Relaxed structures from a DFT study of interstitial O near the interface of amorphous ZrO2 on amorphous Al2O3

They can include metastable forms and reference structures, such as a clean host or a free molecule. Learned potentials proposed many of the starting structures, and made any amorphous part.

A periodic cell (Al52O159Zr40, charge -1, net moment 1 μB), relaxed in r2SCAN:
251
Lattice="11 0 0 0 11 0 0 0 23.5601" pbc="T T T"
Al 3.295 7.131 0.113
O 0.719 4.472 0.231
Zr 0.016 6.478 0.164
Zr 1.107 9.432 0.328
Zr 4.668 2.226 0.408
O 7.213 7.329 0.439
O 2.365 0.101 0.639
O 3.755 5.4 0.572
Zr 8.117 1.775 0.687
O 9.566 3.167 0.747
O 8.966 10.956 0.82
O 10.157 8.27 1.037
Zr 8.126 8.997 0.973
Zr 4.532 9.982 1.089
O 1.721 7.517 1.311
O 4.426 7.769 1.436
O 7.394 5.043 1.567
O 0.894 1.909 1.677
O 6.448 9.95 1.734
Zr 5.332 5.756 1.907
O 4.418 1.04 2.019
O 5.007 3.653 2.03
O 10.189 5.855 2.13
Zr 0.041 3.765 2.194
O 0.803 9.781 2.404
O 7.078 1.537 2.49
Zr 2.121 0.559 2.777
O 3.394 9.842 2.776
Zr 10.62 8.098 3.043
O 1.667 4.329 3.11
O 8.561 9.055 3.068
Zr 8.324 5.347 3.334
Zr 2.939 7.912 3.253
O 3.936 6.139 3.408
O 6.665 6.711 3.384
Zr 5.236 2.351 3.565
Zr 7.371 10.764 3.609
O 9.553 3.663 3.671
O 1.186 7.098 3.982
O 9.122 0.756 4.136
O 3.336 1.572 4.129
O 6.962 3.899 4.182
O 9.359 6.983 4.385
O 1.012 0.744 4.486
O 5.995 9.489 4.452
Zr 2.72 4.943 4.645
O 4.447 3.851 4.728
Zr 7.454 7.911 4.873
O 6.558 1.344 5.026
Zr 8.394 2.516 4.988
O 10.852 8.993 4.985
O 3.397 8.344 5.199
Zr 10.408 10.868 5.502
O 8.37 9.773 5.588
O 1.831 3.366 5.682
O 7.501 5.97 5.732
Zr 2.383 1.39 5.991
Zr 5.856 4.696 6.013
Zr 10.964 7.148 6
O 1.632 5.892 6.166
Zr 4.756 9.404 6.173
O 4.199 0.384 6.289
O 10.031 1.959 6.286
O 10.206 5.218 6.322
O 4.185 5.865 6.478
O 7.712 3.46 6.686
O 6.511 8.289 6.665
O 1.331 10.854 6.794
O 4.874 3.205 7.231
Zr 0.733 4.119 7.226
O 1.088 8.065 7.448
Zr 8.49 5.275 7.541
O 9.925 10.452 7.549
Zr 5.735 1.371 7.557
O 9.296 7.392 7.646
Zr 7.825 9.671 7.574
O 7.773 0.802 7.689
Zr 2.889 6.877 7.685
O 1.535 2.314 7.948
O 6.429 5.242 8.019
O 3.75 8.721 7.993
O 5.83 10.308 7.969
Zr 9.553 1.611 8.268
O 9.991 3.744 8.424
Zr 0.735 9.865 8.446
O 1.545 5.443 8.552
O 3.943 0.973 8.851
Zr 5.094 4.173 9.081
O 6.138 2.368 9.323
O 4.096 6.04 9.448
O 10.97 0.715 9.544
O 8.408 9.35 9.514
O 8.601 5.608 9.57
Zr 4.292 10.043 9.57
Zr 2.23 1.771 9.802
O 3.199 3.632 9.805
O 2.17 10.423 9.841
Zr 9.457 7.479 9.893
O 0.063 8.708 10.043
O 8.938 2.193 10.135
O 5.786 8.507 10.175
O 2.293 7.415 10.297
Zr 2.109 5.346 10.511
O 0.805 3.719 10.636
Zr 9.606 4.08 10.618
O 5.789 10.964 10.708
O 5.582 4.025 11.136
O 10.657 6.083 11.08
Zr 4.473 7.277 11.09
Zr 7.271 9.649 11.189
Zr 5.644 1.881 11.294
Zr 10.134 0.885 11.499
O 3.705 1.57 11.476
O 3.671 9.127 11.471
O 8.448 7.864 11.581
Zr 1.544 8.974 11.575
O 1.27 1.454 11.77
O 8.132 0.429 11.948
O 8.243 4.47 12.135
O 3.25 5.916 12.209
O 6.176 6.587 12.194
O 10.174 2.769 12.294
Al 6.529 4.862 12.293
O 10.891 10.111 12.29
Al 0.882 3.195 12.369
Al 2.72 1.238 12.941
Al 10.779 6.302 12.856
O 1.129 7.477 13.022
O 6.371 2.074 13.141
Al 7.562 7.367 13.108
O 0.708 4.819 13.192
O 6.987 9.117 13.153
O 2.071 10.455 13.352
O 2.222 2.928 13.537
Al 8.032 1.346 13.59
O 9.12 6.34 13.673
O 9.784 0.755 13.848
Al 2.737 6.587 13.81
O 4.166 0.649 13.918
O 6.659 4.719 14.046
Al 8.428 4.577 14.136
O 3.513 8.189 14.123
Al 0.288 10.674 14.05
Al 3.507 9.991 14.404
O 8.631 2.843 14.473
O 4.385 5.92 14.646
Al 5.537 1.401 14.739
O 7.058 0.402 14.782
Al 6.87 9.637 14.849
Al 1.536 4.073 14.85
O 6.777 7.376 14.9
O 0.855 1.201 15.03
Al 10.216 2.137 15.069
Al 4.889 7.578 15.174
Al 5.428 4.703 15.287
O 1.958 5.815 15.267
O 5.156 9.487 15.38
O 10.819 9.659 15.42
O 5.179 2.976 15.519
O 10.823 3.853 15.459
O 8.267 9.157 15.818
O 2.899 10.64 15.949
O 8.436 5.247 15.954
Al 8.224 7.311 16.079
Al 2.16 1.269 16.228
O 2.347 3.138 16.178
O 10.002 7.091 16.399
O 9.66 1.239 16.491
Al 9.328 10.434 16.531
Al 10.244 5.194 16.612
O 5.168 0.841 16.742
Al 0.052 8.485 16.731
O 4.33 7.424 16.851
Al 2.231 6.241 17.015
O 5.866 4.951 17.051
Al 4.318 10.291 17.065
Al 5.462 2.478 17.239
O 1.621 7.92 17.374
O 7.214 2.843 17.465
Al 7.64 4.648 17.474
O 0.701 5.492 17.562
Al 8.493 1.666 17.713
O 7.365 7.204 17.657
O 7.982 10.993 17.712
O 2.503 1.488 17.933
O 10.329 9.736 17.852
Al 2.539 3.343 17.961
Al 5.633 7.697 17.982
O 9.552 4.34 18.071
O 3.196 5.158 18.05
O 5.591 9.457 18.093
O 3.041 10.062 18.415
O 4.421 3.138 18.548
Al 4.906 5.013 18.619
Al 2.139 8.675 18.904
Al 6.976 10.207 18.874
O 1.162 3.527 19.122
Al 0.132 5.026 19.245
O 7.598 5.126 19.202
O 9.084 2.044 19.285
O 5.305 6.646 19.335
Al 8.027 6.937 19.421
Al 2.686 0.483 19.486
Al 10.633 10.394 19.511
Al 8.776 3.811 19.74
O 9.762 6.786 19.652
O 7.713 8.826 19.661
O 0.847 0.627 19.78
O 0.655 8.982 19.848
O 6.596 0.489 20.042
O 1.137 6.207 20.187
O 3.03 7.937 20.209
O 2.747 2.006 20.447
Al 0.984 2.315 20.404
O 5.271 4.489 20.415
Al 3.953 3.226 20.601
Al 0.017 7.527 20.608
O 9.363 10.818 20.634
Al 8.189 1.306 20.709
O 10.231 4.135 20.726
O 3.793 10.649 20.784
O 7.657 3.065 20.902
Al 2.691 6.307 21.05
Al 5.707 6.131 21.142
O 7.285 6.955 21.131
Al 5.391 0.29 21.444
O 2.961 4.51 21.388
Al 7.334 8.693 21.393
Al 3.992 8.903 21.405
O 5.042 2.257 21.631
O 5.731 9.37 21.667
Al 6.324 3.517 21.838
O 4.322 6.965 21.949
O 0.614 2.47 22.155
O 9.365 1.808 22.255
O 0.119 7.981 22.317
O 7.578 0.7 22.371
O 8.541 9.232 22.522
Al 9.401 10.868 22.487
Al 10.208 3.638 22.57
O 6.351 5.133 22.558
O 1.956 6.311 22.705
O 9.392 5.41 22.933
O 0.188 10.936 22.944
O 3.125 8.917 23.062
O 5.015 0.328 23.22
Al 2.465 4.517 23.157
Al 1.33 1.47 23.503
O 2.797 2.757 23.499
O 6.563 2.838 23.519
Al 7.73 5.739 23.48

A periodic cell (Al52O159Zr40), relaxed in r2SCAN:
251
Lattice="11 0 0 0 11 0 0 0 23.5601" pbc="T T T"
O 0.759 4.522 0.158
Zr 0.068 6.539 0.241
Zr 1.21 9.485 0.282
Zr 4.685 2.24 0.401
O 2.414 0.158 0.535
O 3.919 5.382 0.505
O 6.997 7.231 0.504
O 9.623 3.163 0.652
Zr 8.146 1.8 0.794
O 8.865 10.903 0.833
Zr 7.985 8.921 1.003
O 9.877 8.098 1.068
Zr 4.509 10.025 1.07
O 1.409 7.661 1.481
O 4.389 7.766 1.451
O 0.908 1.928 1.632
O 7.472 4.992 1.574
O 6.37 9.938 1.79
Zr 5.444 5.76 1.92
O 4.411 1.035 1.991
O 5.058 3.63 2.025
O 10.227 5.718 2.13
Zr 0.053 3.776 2.209
O 0.635 9.982 2.252
O 7.078 1.538 2.536
O 3.254 9.824 2.685
Zr 2.082 0.603 2.756
Zr 10.675 8.246 2.95
O 1.724 4.335 3.04
O 8.52 9.1 3.074
Zr 2.996 7.877 3.262
Zr 8.403 5.355 3.354
O 3.99 6.108 3.397
O 6.727 6.716 3.36
Zr 5.247 2.331 3.571
Zr 7.377 10.756 3.643
O 9.592 3.628 3.687
O 1.199 7.122 3.97
O 3.342 1.571 4.11
O 9.112 0.76 4.173
O 7.002 3.91 4.187
O 9.429 7.027 4.319
O 1.014 0.758 4.474
O 6 9.496 4.466
Zr 2.776 4.874 4.619
O 4.49 3.822 4.734
Zr 7.496 7.921 4.877
O 10.919 9.067 4.894
Zr 8.398 2.522 5.029
O 6.551 1.367 5.077
O 3.42 8.344 5.164
Zr 10.41 10.883 5.529
O 1.792 3.35 5.628
O 8.401 9.733 5.622
O 7.573 5.983 5.699
Zr 0.125 7.161 5.803
Zr 2.389 1.388 5.99
Zr 5.909 4.711 6.001
O 1.709 5.861 6.109
Zr 4.781 9.397 6.189
O 4.211 0.38 6.291
O 10.067 1.986 6.3
O 10.239 5.391 6.417
O 4.225 5.86 6.465
O 6.495 8.262 6.643
O 7.76 3.505 6.704
O 1.342 10.857 6.788
O 4.927 3.207 7.2
Zr 0.731 4.122 7.208
O 1.064 8.035 7.393
Zr 5.777 1.35 7.513
Zr 8.497 5.339 7.585
Zr 7.868 9.557 7.633
O 9.948 10.431 7.558
O 7.798 0.78 7.654
Zr 2.911 6.857 7.669
O 8.99 7.549 7.836
O 1.605 2.342 7.918
O 6.441 5.286 7.992
O 3.732 8.716 7.974
O 5.852 10.282 7.971
Zr 9.539 1.61 8.272
O 10.01 3.756 8.421
Zr 0.752 9.836 8.437
O 1.575 5.426 8.519
O 3.987 0.977 8.875
Zr 5.103 4.194 9.034
O 6.178 2.389 9.271
O 4.108 6.05 9.421
O 0.011 0.738 9.516
O 8.606 5.603 9.608
O 8.454 9.498 9.62
Zr 4.308 10.031 9.559
Zr 2.242 1.762 9.789
O 3.225 3.633 9.781
O 2.189 10.416 9.827
Zr 9.42 7.517 9.948
O 0.072 8.705 10.038
O 8.945 2.191 10.132
O 5.805 8.5 10.165
O 2.295 7.406 10.278
Zr 2.13 5.338 10.49
O 0.822 3.726 10.648
Zr 9.613 4.082 10.633
O 5.775 10.966 10.731
O 5.603 4.062 11.082
O 10.641 6.091 11.103
Zr 4.495 7.267 11.083
Zr 5.614 1.907 11.175
Zr 7.262 9.677 11.235
Zr 10.162 0.857 11.47
O 3.688 1.607 11.467
O 3.682 9.109 11.463
O 8.406 7.882 11.622
Zr 1.558 8.951 11.573
O 1.272 1.441 11.767
O 8.167 0.418 11.966
O 8.251 4.478 12.165
O 3.243 5.912 12.196
O 6.162 6.574 12.226
O 10.175 2.74 12.283
Al 6.527 4.844 12.3
O 10.921 10.1 12.295
Al 0.88 3.186 12.375
Al 2.716 1.228 12.931
Al 10.769 6.297 12.876
O 6.435 2.144 13.002
O 1.135 7.467 13.027
Al 7.531 7.375 13.143
O 0.678 4.8 13.22
O 6.95 9.128 13.204
O 2.095 10.459 13.388
O 2.222 2.919 13.545
Al 8.089 1.365 13.555
O 9.101 6.352 13.705
Al 2.736 6.584 13.804
O 4.215 0.648 13.855
O 9.801 0.745 13.856
O 6.623 4.645 14.063
O 3.537 8.184 14.128
Al 0.301 10.67 14.058
Al 8.409 4.576 14.151
Al 3.553 10.005 14.431
Al 5.589 1.53 14.458
O 8.646 2.843 14.472
O 4.368 5.863 14.64
O 7.011 0.481 14.754
Al 1.524 4.088 14.852
O 6.754 7.317 14.912
Al 6.836 9.711 14.872
O 0.858 1.203 15.043
Al 10.227 2.133 15.075
Al 4.89 7.534 15.166
Al 5.387 4.628 15.305
O 1.941 5.832 15.267
O 5.153 9.487 15.434
O 10.81 9.651 15.424
O 10.829 3.841 15.5
O 5.189 2.844 15.575
O 8.225 9.169 15.824
O 8.427 5.221 15.967
O 2.99 10.748 15.96
Al 8.206 7.299 16.059
Al 2.153 1.317 16.235
O 2.366 3.175 16.18
O 9.976 7.088 16.404
O 9.652 1.22 16.476
Al 9.326 10.42 16.535
Al 10.242 5.192 16.627
Al 0.039 8.469 16.728
O 4.27 7.336 16.827
Al 2.256 6.265 17.006
O 5.822 4.905 17.059
Al 4.285 10.287 17.168
O 5.235 0.73 17.348
Al 5.47 2.404 17.334
O 1.607 7.93 17.378
O 7.22 2.859 17.522
Al 7.609 4.679 17.497
O 0.698 5.528 17.579
O 7.343 7.132 17.639
Al 8.496 1.667 17.688
O 7.98 10.994 17.724
O 2.399 1.53 17.95
O 10.319 9.714 17.855
Al 2.477 3.377 17.975
Al 5.592 7.592 17.952
O 9.554 4.368 18.107
O 3.152 5.165 18.087
O 5.498 9.318 18.147
O 2.943 10.074 18.428
O 4.357 3.139 18.578
Al 4.855 4.962 18.625
Al 6.858 10.216 18.791
Al 2.084 8.671 18.918
O 1.114 3.564 19.16
O 7.593 5.127 19.243
O 9.156 2.005 19.255
Al 0.095 5.078 19.259
O 5.279 6.578 19.322
Al 8.035 6.957 19.399
Al 2.605 0.513 19.47
Al 10.603 10.378 19.504
O 7.693 8.854 19.582
Al 8.771 3.79 19.735
O 9.765 6.808 19.663
O 0.784 0.634 19.792
O 0.626 8.981 19.887
O 6.588 0.427 20.093
O 3.006 7.921 20.203
O 1.085 6.205 20.299
Al 0.909 2.325 20.41
O 5.272 4.435 20.424
O 2.679 2.013 20.488
Al 8.188 1.22 20.571
Al 3.912 3.22 20.599
Al 10.983 7.547 20.674
O 9.349 10.753 20.668
O 7.654 2.952 20.831
O 10.181 4.163 20.764
O 3.7 10.653 20.777
Al 5.778 6.074 21.08
Al 2.678 6.315 21.056
O 7.285 6.998 21.093
Al 7.286 8.733 21.297
Al 3.986 8.911 21.341
Al 5.266 0.299 21.389
O 2.952 4.543 21.393
O 5.015 2.231 21.614
O 5.691 9.397 21.594
Al 6.35 3.459 21.789
O 4.411 6.96 21.881
O 0.467 2.448 22.152
O 7.757 0.814 22.361
O 9.098 1.554 22.359
O 0.138 8.051 22.381
O 6.475 5.078 22.473
O 8.416 9.19 22.542
Al 9.429 10.699 22.537
Al 10.334 3.853 22.604
O 2.075 6.413 22.799
O 0.174 10.917 22.946
O 9.431 5.511 22.955
O 3.214 8.904 23.052
O 5.13 0.336 23.198
Al 2.532 4.562 23.169
Al 1.33 1.523 23.461
O 2.807 2.792 23.469
O 6.606 2.787 23.494
Al 7.752 5.731 23.492
Al 3.599 7.105 23.519

A periodic cell (Al52O159Zr40), relaxed in r2SCAN:
251
Lattice="11 0 0 0 11 0 0 0 23.5601" pbc="T T T"
O 6.521 2.778 0.049
O 0.639 4.562 0.097
Zr 10.937 6.642 0.11
Al 3.228 7.181 0.084
Zr 4.578 2.289 0.433
O 9.524 3.069 0.451
O 3.643 5.455 0.549
Zr 1.153 9.534 0.502
O 7.03 7.29 0.571
O 2.284 0.221 0.657
Zr 8.059 1.698 0.827
O 10.094 8.382 1
Zr 7.972 9.018 1.015
Zr 4.451 10.015 1.089
O 1.621 7.578 1.254
O 4.323 7.809 1.436
O 7.395 5.029 1.62
O 8.646 10.943 1.605
O 0.783 1.976 1.66
O 6.29 9.895 1.778
Zr 5.289 5.834 1.895
O 4.351 1.121 2.034
O 4.945 3.723 2.035
O 10.208 5.951 2.046
Zr 10.939 3.843 2.109
O 0.738 9.828 2.471
O 6.984 1.635 2.638
O 3.276 9.909 2.735
Zr 2.076 0.677 2.809
Zr 10.558 8.057 3.039
O 1.542 4.322 3.06
O 8.439 8.873 3.088
Zr 2.896 7.962 3.282
Zr 8.215 5.342 3.424
O 3.847 6.171 3.367
O 6.538 6.679 3.437
Zr 7.456 10.783 3.516
Zr 5.191 2.424 3.599
O 9.465 3.649 3.561
O 1.177 7.071 3.928
O 3.297 1.645 4.148
O 9.103 0.772 4.23
O 6.912 3.918 4.243
O 9.35 6.938 4.389
O 0.985 0.782 4.505
O 6.015 9.545 4.456
Zr 2.61 4.991 4.587
O 4.378 3.953 4.704
Zr 7.416 7.94 4.875
Zr 8.362 2.522 5.04
O 10.84 8.967 4.966
O 6.504 1.437 5.175
O 3.379 8.414 5.173
Zr 10.42 10.846 5.532
O 1.786 3.404 5.646
O 8.409 9.727 5.599
O 7.503 5.973 5.714
Zr 2.355 1.431 6.019
Zr 5.784 4.79 6.003
Zr 10.892 7.15 6.045
Zr 4.761 9.455 6.149
O 1.589 5.924 6.165
O 4.168 0.424 6.278
O 10.054 1.997 6.303
O 10.174 5.181 6.297
O 4.155 5.957 6.466
O 7.717 3.456 6.739
O 6.496 8.311 6.673
O 1.32 10.864 6.788
O 4.853 3.265 7.192
Zr 0.72 4.134 7.215
Zr 5.775 1.428 7.418
O 1.08 8.095 7.446
Zr 8.477 5.256 7.548
O 9.348 7.348 7.638
Zr 7.819 9.697 7.57
O 9.931 10.454 7.568
O 7.797 0.81 7.653
Zr 2.859 6.92 7.696
O 1.583 2.342 7.921
O 5.831 10.37 7.921
O 6.413 5.307 7.991
O 3.749 8.762 7.978
Zr 9.553 1.631 8.263
O 10.005 3.753 8.446
Zr 0.756 9.878 8.46
O 1.531 5.46 8.552
O 3.978 1.012 8.861
Zr 5.093 4.216 9.043
O 6.181 2.421 9.224
O 4.097 6.066 9.43
O 0.013 0.751 9.519
O 8.41 9.306 9.493
Zr 4.322 10.065 9.54
O 8.6 5.603 9.58
Zr 2.265 1.787 9.786
O 3.214 3.658 9.792
O 2.202 10.434 9.838
Zr 9.481 7.463 9.902
O 0.073 8.721 10.049
O 8.937 2.184 10.14
O 5.808 8.508 10.152
O 2.302 7.427 10.277
Zr 2.119 5.353 10.5
O 0.825 3.718 10.642
Zr 9.618 4.07 10.627
O 5.855 10.968 10.673
Zr 5.668 1.901 11.129
O 5.611 4.054 11.082
O 10.676 6.078 11.09
Zr 4.506 7.28 11.075
Zr 7.302 9.624 11.187
O 3.742 1.605 11.446
Zr 10.201 0.86 11.464
O 3.705 9.129 11.459
O 8.479 7.859 11.597
Zr 1.587 8.962 11.57
O 1.315 1.445 11.759
O 8.232 0.348 11.943
O 8.263 4.468 12.154
O 3.272 5.925 12.196
O 6.197 6.573 12.207
O 10.196 2.735 12.281
Al 6.54 4.841 12.292
O 10.97 10.116 12.285
Al 0.906 3.177 12.368
Al 2.773 1.225 12.907
Al 10.801 6.29 12.869
O 6.501 2.116 12.963
O 1.163 7.464 13.023
Al 7.582 7.354 13.118
O 0.716 4.792 13.201
O 6.985 9.102 13.165
O 2.143 10.471 13.387
Al 8.137 1.34 13.529
O 2.249 2.899 13.544
O 9.134 6.324 13.689
O 4.281 0.637 13.815
Al 2.774 6.587 13.802
O 9.845 0.743 13.857
Al 0.354 10.678 14.041
O 6.645 4.629 14.053
Al 8.431 4.553 14.137
O 3.581 8.182 14.137
Al 5.65 1.521 14.424
Al 3.607 10.009 14.415
O 8.67 2.822 14.467
O 7.061 0.453 14.73
O 4.407 5.856 14.659
Al 1.558 4.071 14.84
Al 6.88 9.68 14.838
O 6.799 7.311 14.903
O 0.884 1.186 15.082
Al 10.251 2.116 15.087
O 1.976 5.811 15.244
Al 4.936 7.524 15.178
Al 5.426 4.612 15.312
O 10.841 9.604 15.335
O 5.206 9.488 15.43
O 10.859 3.821 15.478
O 5.24 2.816 15.565
O 8.255 9.148 15.816
O 3.083 10.782 15.939
O 8.452 5.194 15.964
Al 8.232 7.274 16.075
Al 2.216 1.321 16.231
O 2.406 3.178 16.18
O 10.014 7.056 16.365
O 9.665 1.204 16.492
Al 9.352 10.399 16.495
Al 10.262 5.163 16.604
Al 0.103 8.429 16.626
O 4.348 7.338 16.845
Al 2.28 6.214 16.983
O 5.875 4.86 17.069
Al 4.39 10.292 17.142
Al 5.522 2.408 17.335
O 1.675 7.897 17.289
O 5.326 0.731 17.408
O 7.273 2.82 17.543
Al 7.67 4.631 17.511
O 0.731 5.476 17.539
Al 8.529 1.621 17.74
O 7.381 7.092 17.666
O 10.408 9.687 17.738
O 8.066 10.934 17.789
O 2.514 1.53 17.943
Al 2.546 3.369 17.979
Al 5.642 7.596 17.989
O 9.582 4.332 18.1
O 3.205 5.156 18.08
O 5.585 9.324 18.147
O 3.036 10.067 18.373
O 4.423 3.145 18.597
Al 4.917 4.955 18.644
Al 2.214 8.635 18.817
Al 6.928 10.191 18.868
O 1.158 3.523 19.152
Al 0.132 5.028 19.214
O 9.162 1.997 19.325
O 7.61 5.038 19.273
Al 10.789 10.37 19.309
O 5.321 6.568 19.358
Al 2.767 0.497 19.456
Al 7.995 6.891 19.455
O 9.736 6.816 19.594
O 0.92 0.609 19.74
O 7.638 8.777 19.686
O 0.738 8.96 19.731
Al 8.804 3.765 19.796
O 1.128 6.239 20.14
O 6.772 0.37 20.236
O 3.079 7.936 20.16
Al 1.022 2.277 20.399
O 2.771 1.997 20.5
O 5.345 4.422 20.463
Al 0.007 7.562 20.487
O 9.541 10.638 20.497
Al 3.993 3.212 20.626
Al 8.359 1.13 20.691
O 10.219 4.267 20.736
O 3.865 10.652 20.724
Al 2.687 6.338 21
O 7.911 2.911 21.16
Al 5.678 6.061 21.197
O 7.244 6.899 21.172
O 2.968 4.552 21.362
Al 7.206 8.632 21.39
Al 3.963 8.922 21.397
Al 5.41 0.276 21.525
O 5.114 2.221 21.614
O 5.67 9.347 21.777
Al 6.425 3.433 21.901
O 4.292 6.959 21.956
O 0.394 2.404 22.079
O 10.871 8.279 22.143
Al 9.848 10.03 22.131
O 8.635 0.695 22.477
Al 10.271 3.857 22.532
O 8.416 9.109 22.548
O 6.353 5.067 22.611
O 1.855 6.449 22.618
O 7.228 0.406 22.887
O 9.342 5.555 22.939
O 3.08 8.972 23.049
O 0.104 10.901 23.011
Al 2.413 4.583 23.11
O 4.846 0.376 23.234
O 2.688 2.814 23.442
Al 1.212 1.552 23.492
Al 7.68 5.754 23.551
